First-principles data

Sn-doped (10-13)[1-210] symmetric tilt grain boundary in hcp Ru, substitutional solute on the Ru site, 1.5 atoms nm⁻²; r2SCAN + Landauer transport (remark: this method missed its lab check on pure metals' clean boundaries; may not be converged); specific resistance added to the clean boundary's: 0.121 fΩ m²; specific resistance: 0.439 fΩ m²; mean electron reflection probability: 43.6 %; Landauer conductance per area: 0.9938 ×10¹⁵ S/m²
substitutional Zn on Ni sites at the Σ3 (111)[1-10] STGB in CsCl-structured NiAl, 1.76 at/nm² of solute; r2SCAN + Landauer transport (remark: this method missed its lab check on pure metals' clean boundaries; may not be converged); specific resistance added to the clean boundary's: 0.037 fΩ m²; specific resistance: 0.736 fΩ m²; mean electron reflection probability: 44.3 %; Landauer conductance per area: 0.6017 ×10¹⁵ S/m²
scandium at a Σ5 (001) twist grain boundary in face-centered cubic copper, substitutional solute on the Cu site, 1.56 atoms nm⁻²; LAK + Landauer transport (remark: the same calculation in r2SCAN missed its lab check on pure metals' clean boundaries; may not be converged); specific resistance added to the clean boundary's: 0.159 fΩ m²; specific resistance: 0.315 fΩ m²; mean electron reflection probability: 25.8 %; Landauer conductance per area: 0.8190 ×10¹⁵ S/m²
Mo in fcc Ir (at the Σ3 (111)[1-10] coherent twin STGB), substitutional solute on the Ir site, 1.3 atoms nm⁻²; LAK + Landauer transport (remark: the same calculation in r2SCAN missed its lab check on pure metals' clean boundaries; may not be converged); specific resistance added to the clean boundary's: 0.0699 fΩ m²; specific resistance: 0.170 fΩ m²; mean electron reflection probability: 24.0 %; Landauer conductance per area: 1.415 ×10¹⁵ S/m²
P at the Σ9 (114)[1-10] symmetric tilt grain boundary in bcc W, interstitial, 1.17 solute atoms per nm²; LAK + Landauer transport (remark: the same calculation in r2SCAN missed its lab check on pure metals' clean boundaries; may not be converged); specific resistance added to the clean boundary's: 0.1 fΩ m²; specific resistance: 1.64 fΩ m²; mean electron reflection probability: 55.7 %; Landauer conductance per area: 0.3391 ×10¹⁵ S/m²
tin at a Σ5 (001) twist boundary in body-centered cubic molybdenum, substitutional solute on the Mo site, 1.01 atoms nm⁻²; r2SCAN + Landauer transport (remark: this method missed its lab check on pure metals' clean boundaries; may not be converged); specific resistance added to the clean boundary's: 0.010 fΩ m²; specific resistance: 1.12 fΩ m²; mean electron reflection probability: 58.2 %; Landauer conductance per area: 0.5171 ×10¹⁵ S/m²
Co substituting for Cu at the Σ5 (310)[001] symmetric tilt grain boundary in θ-CuAl2, 2.2 at/nm² of solute; PBEsol + Landauer transport (remark: the same calculation in r2SCAN missed its lab check on pure metals' clean boundaries; may include another fault beside the boundary; may not be converged); specific resistance added to the clean boundary's: 0.12 fΩ m²; specific resistance: 0.568 fΩ m²; mean electron reflection probability: 35.2 %; Landauer conductance per area: 0.6195 ×10¹⁵ S/m²
Σ7(321)[-111] symmetric tilt GB of CsCl-type RuAl with W replacing Al, 3.0 at/nm² of solute; LAK + Landauer transport (remark: the same calculation in r2SCAN missed its lab check on pure metals' clean boundaries; the solute hardly binds there; the solute's site lies off the boundary plane; may not be converged); specific resistance added to the clean boundary's: 0.87 fΩ m²; specific resistance: 2.05 fΩ m²; mean electron reflection probability: 73.6 %; Landauer conductance per area: 0.3593 ×10¹⁵ S/m²
fcc Rh Σ9 (114)[1-10] symmetrical tilt grain boundary containing W, substitutional solute on the Rh site, 0.82 atoms nm⁻²; r2SCAN + Landauer transport (remark: this method missed its lab check on pure metals' clean boundaries; may not be converged); specific resistance added to the clean boundary's: 0.022 fΩ m²; specific resistance: 0.432 fΩ m²; mean electron reflection probability: 50.6 %; Landauer conductance per area: 1.172 ×10¹⁵ S/m²
Mg replacing Si at a (011) twin boundary in NiSi (MnP-type), 1.51 at/nm² of solute; r2SCAN + Landauer transport (remark: this method missed its lab check on pure metals' clean boundaries; the solute hardly binds there; the solute's site lies off the boundary plane; may not be converged); specific resistance added to the clean boundary's: 0.4 fΩ m²; specific resistance: 2.24 fΩ m²; mean electron reflection probability: 55.8 %; Landauer conductance per area: 0.2489 ×10¹⁵ S/m²
Ni substituting for Al at the Σ5 (310)[001] symmetric tilt grain boundary in L12 Al3Sc, 0.95 solute atoms per nm²; PBEsol + Landauer transport (remark: the same calculation in r2SCAN missed its lab check on pure metals' clean boundaries; may not be converged); specific resistance added to the clean boundary's: 0.060 fΩ m²; specific resistance: 1.82 fΩ m²; mean electron reflection probability: 51.5 %; Landauer conductance per area: 0.2823 ×10¹⁵ S/m²
interstitial F at the Σ9 (221)[1-10] symmetric tilt grain boundary in fluorite CoSi2, 0.79 at/nm² of solute; PBEsol + Landauer transport (remark: the same calculation in r2SCAN missed its lab check on pure metals' clean boundaries; the solute changed the boundary's structure; may not be converged); specific resistance added to the clean boundary's: 0.56 fΩ m²